1. Sr2MgAu4Zn3 (space group P-4m2): r²SCAN states at the Fermi level 0.40 per eV per atom
2. USn3 (space group Pm-3m, cubic): r²SCAN states at the Fermi level 0.75 per eV per atom